Simulation summary

Task: estimate the GLLB-SC result for antifluorite Na2Se (Fm-3m).
Answer: calculated GLLB-SC direct–fundamental gap difference 0.00 eV

Q: What does GLLB-SC give for Li5CuSbAs (Pmma, No. 51)?
A: The calculated GLLB-SC direct–fundamental gap difference is 0.96 eV.